First-principles data

According to r²SCAN, tetragonal Ca2C [P4/mmm, no. 123] has a Ca 3d PDOS at E_F (states/eV/Ca atom) of 0.86 and a C 2p PDOS at E_F (states/eV/C atom) of 0.32.
At the r²SCAN+rVV10 level, Cs2MgNp2S6 [C2/m] shows an electron density-of-states effective mass of 9.0 m0, a N_c at 300 K of 6.7e+20 cm⁻³, a separation between the lowest conduction band and the next one of the same spin of 0.04 eV, a valence-band hole effective mass of 23 m0, a density-of-states mass m_d* for holes of 16 m0 and a N_V (300 K) of 1.5e+21 cm⁻³.